DFT results

We ran HSE on interstitial H near the SiO2/Si0.5Ge0.5(001) interface, with the Si0.5Ge0.5 strained to Si (amorphous SiO2 layer, 1.1 Å away from interface 2, bonded to 1 oxygen when the charge is +1 and to 1 silicon when it is -1) (remark: one site in one model; shallow levels aren't counted; its rebonding leaves an atom further out short of a bond) and found that its stable charge with the Fermi level at the VBM of Si0.5Ge0.5 is 1 e and its stable charge with the Fermi level at the CBM of Si0.5Ge0.5 is -1 e.